Computed values

C8H10Cd2N4O10S [P-1, #2]
functional: r2SCAN+rVV10
shear modulus: 9.6 GPa
Young's modulus: 25.2 GPa
Poisson ratio: 0.31
density: 2.62 g/cm³
hydrostatic bulk modulus: 16.9 GPa
universal anisotropy index: 7.0

ZrPt5 [Cmmm, #65]
functional: r²SCAN
mean Bader basin volume (Zr): 11.2 Å³
mean Bader basin volume (Pt): 17.0 Å³

LiHF [Fmmm]
functional: r2SCAN+rVV10 shifted to the HSE06 gap
refractive index at 589 nm (along a): 1.39
refractive index at 589 nm (along b): 1.34
refractive index at 589 nm (along c): 1.36

Mg5Pd4Zn4 [I4/m, #87]
functional: r²SCAN
plasma frequency: 5.80 eV
rms Fermi velocity: 8.59 ×10⁵ m/s
resistivity times mean free path: 13.4 ×10⁻¹⁶ Ω m²
lowest plasma frequency: 5.47 eV
highest plasma frequency: 6.41 eV
resistivity times mean free path along best axis: 11.3 ×10⁻¹⁶ Ω m²